DFT results

1L-NbOCl2 in the NbOI2-type phase, at +2% strain along the metal-oxygen chain axis with the other axis held, in a form with the cell's two metals shifted opposite ways, on the polar form's lattice
functional: LDA
remark: not checked against measurements
relative energy vs. the polar state: 11.95 meV per 8-atom cell

1L-NbOBr2 in the NbOI2-type phase, at -2% strain along the halogen-bridged axis with the other axis held, in a form with no polar shift, on the polar form's lattice
functional: r2SCAN
remark: not checked against measurements
relative energy vs. the polar state: 50.18 meV per 8-atom cell